Computed values

Compound & Symmetry & System & Method & Remark & Result \\
\hline
MnAgZnIn & P4mm & -0.75% uniaxial strain along [110] & PBEsol & doubtful: it relaxed to a cell whose proportions differ from the given one's by over 8% & density of electronic states g(E) within roughly 0.2 eV on either side of the Fermi level 0.526 states/eV per atom; average Fermi velocity 4.028 10⁵ m/s; spin polarisation near the Fermi level -12.69 %; highest spin magnetic moment among all atomic sites 2.952 μB; strain energy Es 0.244 meV atom⁻¹; uniaxial stress (tension positive) -0.558 GPa \\
TaWSe2Te2 & P3m1 & - & HSE06 & - & density of electronic states g(E) within roughly 0.2 eV on either side of the Fermi level 0.381 states/eV per atom \\